Formula  Symmetry  Theory  Result
Ca2O8Pd3  C2/m, no. 12  DFT (r2SCAN)  static εr 10.6
LuNaO2  R-3m, no. 166  r2SCANh  theoretical direct band gap 5.39 eV; theoretical band gap with SOC 5.29 eV; D_calc 7.33 g/cm³; energy above the convex hull of competing phases -140 meV atom⁻¹